Calculated properties

* Ta3Mo3C4 (tantalum molybdenum carbide) in #99: HSE06 average DOS within approximately ±0.2 eV of the Fermi level 0.429 states/eV per atom
* RhInBi in F-43m, (110) surface, 20.5 Å film: GGA-PBEsol average DOS within approximately ±0.2 eV of the Fermi level 0.486 states/eV per atom
* MgRuIrGe (magnesium ruthenium iridium germanide) in #216: WC average DOS within approximately ±0.2 eV of the Fermi level 0.409 states/eV per atom, mean Fermi velocity ⟨v_F⟩ 6.226 10⁵ m/s
* Ti-Ru compound Ti3Ru in #123, (110) surface, 6.4 Å slab: HSE03 average DOS within approximately ±0.2 eV of the Fermi level 0.855 states/eV per atom
* MgSc2Pd4Sn in R-3m, (11-20) surface, 6.8 Å film: r²SCAN average DOS within approximately ±0.2 eV of the Fermi level 0.493 states/eV per atom
* La2PdAs (lanthanum palladium arsenide) in #63, (001) surface, 4.4 Å slab: HSE06 average DOS within approximately ±0.2 eV of the Fermi level 0.871 states/eV per atom
* RuB in P63/mmc, (10-10) surface, 7.4 Å film: HSE06 average DOS within approximately ±0.2 eV of the Fermi level 0.335 states/eV per atom
* V2CoNi2Si4 (vanadium cobalt nickel silicide) in #156, (11-20) surface, 3.8 Å slab: BLYP average DOS within approximately ±0.2 eV of the Fermi level 0.757 states/eV per atom, spin polarization P close to the Fermi level 32.52 %, maximum site-projected spin moment 2.356 μB
* Y-Pt-Ag-In compound Y3Pt2AgIn3 in #189, (10-10) surface, 13.3 Å slab: r²SCAN+rVV10+SOC average DOS within approximately ±0.2 eV of the Fermi level 0.587 states/eV per atom
* W-Ni-Cu compound WNi2Cu in #123, (110) surface, 7.5 Å slab: LDA average DOS within approximately ±0.2 eV of the Fermi level 0.680 states/eV per atom
* Hf2TiN2 (hafnium titanium nitride) in #12, (001) surface, 5.6 Å slab: HSE06 average DOS within approximately ±0.2 eV of the Fermi level 0.449 states/eV per atom
* CsCl-type NpTe (110) surface, 15.7 Å slab: MVS average DOS within approximately ±0.2 eV of the Fermi level 0.412 states/eV per atom, spin polarization P close to the Fermi level 24.39 %, maximum site-projected spin moment 4.345 μB
* Ru4FeGa5 in P4/mmm: HSEsol average DOS within approximately ±0.2 eV of the Fermi level 0.353 states/eV per atom, spin polarization P close to the Fermi level -19.29 %, maximum site-projected spin moment 2.591 μB
* Rh-Pt-Pd compound RhPt8Pd2 in #12, (100) surface, 13.6 Å slab: WC average DOS within approximately ±0.2 eV of the Fermi level 1.856 states/eV per atom
* Pd8GaTe2 (palladium gallium telluride) in #2, (010) surface, 12.0 Å slab: EV93 average DOS within approximately ±0.2 eV of the Fermi level 0.524 states/eV per atom
* RuIrCu in P4/nmm, (110) surface, 7.6 Å film: GGA-PBEsol average DOS within approximately ±0.2 eV of the Fermi level 0.976 states/eV per atom
* Mg-Ti-Cu-In compound MgTiCuIn in #99, (110) surface, 10.7 Å slab: BEEF-vdW average DOS within approximately ±0.2 eV of the Fermi level 0.987 states/eV per atom
* Ba2AuCu in Amm2, (110) surface, 9.7 Å film: r²SCAN average DOS within approximately ±0.2 eV of the Fermi level 0.747 states/eV per atom
* Mo-Fe-Pt-Ni compound MoFePtNi in #119: BEEF-vdW average DOS within approximately ±0.2 eV of the Fermi level 1.036 states/eV per atom, mean Fermi velocity ⟨v_F⟩ 2.653 10⁵ m/s, spin polarization P close to the Fermi level -28.01 %, maximum site-projected spin moment 2.246 μB
* CaRuO3 (calcium ruthenium oxide), film with its surfaces parallel to the (001) planes, thickness ~8 Å, S replacing the outermost O atoms: GGA-PBEsol average DOS within approximately ±0.2 eV of the Fermi level 0.703 states/eV per atom, spin polarization P close to the Fermi level -1.21 %, maximum site-projected spin moment 0.276 μB
* Ca3Au4Ge2 (calcium gold germanide) in #12, (001) surface, 15.9 Å slab: r²SCAN+SOC average DOS within approximately ±0.2 eV of the Fermi level 0.441 states/eV per atom
* Ti-Co-Cu compound Ti3Co2Cu in #164, (10-10) surface, 7.2 Å slab: r²SCAN (remark: doubtful) average DOS within approximately ±0.2 eV of the Fermi level 0.787 states/eV per atom, spin polarization P close to the Fermi level -1.03 %, maximum site-projected spin moment 1.492 μB
* V2AlC (vanadium aluminum carbide) in #160, (11-20) surface, 4.3 Å slab: HSE06 average DOS within approximately ±0.2 eV of the Fermi level 0.220 states/eV per atom
* Au-Ag compound AuAg3 in #12, (010) surface, 8.6 Å slab: HSE06 average DOS within approximately ±0.2 eV of the Fermi level 0.255 states/eV per atom
* Ti2TaMo2 in R-3m, (0001) surface, 4.6 Å film: HSE06 average DOS within approximately ±0.2 eV of the Fermi level 0.779 states/eV per atom
* TiAlSiN (10-10) surface in #186, 9.8 Å slab: r²SCAN (remark: doubtful: the cells may differ in a second way, such as a distortion that only some of them made, so their differences needn't come from the stated change) average DOS within approximately ±0.2 eV of the Fermi level 0.513 states/eV per atom
* LiVSi2O6 in C2/c, (001) surface, 9.9 Å film: GGA-PBEsol average DOS within approximately ±0.2 eV of the Fermi level 0.280 states/eV per atom, spin polarization P close to the Fermi level 100 %, maximum site-projected spin moment 1.728 μB
* Ir-Co compound IrCo2 in #12: PBEsol+SOC average DOS within approximately ±0.2 eV of the Fermi level 1.288 states/eV per atom, maximum site-projected spin moment 1.532 μB, magnitude of the largest atomic orbital magnetic moment 0.077 μB
* Pt-Ag compound Pt2Ag3 in #139: GGA-PBEsol average DOS within approximately ±0.2 eV of the Fermi level 0.497 states/eV per atom
* Hf-Pt-Au compound Hf2PtAu, film with its surfaces parallel to the (001) planes, roughly 13 angstroms thick, using the ordered phase's crystallographic axes, outermost hafnium atoms replaced by titanium: HSE06 average DOS within approximately ±0.2 eV of the Fermi level 0.461 states/eV per atom, spin polarization P close to the Fermi level -0.34 %, maximum site-projected spin moment 1.007 μB
* Mg-Ru-Ga compound MgRuGa, film with its surfaces parallel to the (110) planes, thickness ~14 Å, In replacing the outermost Ga atoms: r²SCAN average DOS within approximately ±0.2 eV of the Fermi level 0.536 states/eV per atom
* Ca-Cu-Sn compound CaCuSn in #129, (100) surface, 6.7 Å slab: HSE06 (remark: doubtful) average DOS within approximately ±0.2 eV of the Fermi level 0.491 states/eV per atom